rev-vdW-DF2 run on SnPbS2 [#31], 2/2 superlattice finished: mean separation ⟨d⟩ between lead and its 3 closest neighbors = 2.807 angstrom